Computed values

gas-phase ion-pair formation e⁻ + GeCl2(OtBu) → GeCl2⁻ + OtBu⁺ (rearranged) + e⁻ by r²SCAN-D4//ωB97X-D3(BJ) (remark: not checked against measurements) → thermochemical onset at 0 K 6.20 eV
gas-phase dissociative electron attachment e⁻ + C6H5I → C6H4I (SMILES Ic1[c]cccc1) + H⁻, parent molecule: iodobenzene by ωB97M-V//ωB97X-D3(BJ) (remark: not checked against measurements) → thermochemical onset at 0 K 4.09 eV
reaction MnF$_4$(g) + e⁻ → MnF$_3$⁺(g) + F(g) + 2e⁻ by r²SCAN-D4//ωB97X-D3(BJ) (remark: not checked against measurements) → thermochemical onset at 0 K 14.23 eV
gas-phase dissociative electron attachment e⁻ + BCl2(OEt) → BCl(OEt)⁻ (as loosely held pieces) + Cl by ωB97M-V//ωB97X-D3(BJ) (remark: not checked against measurements) → thermochemical onset at 0 K 3.96 eV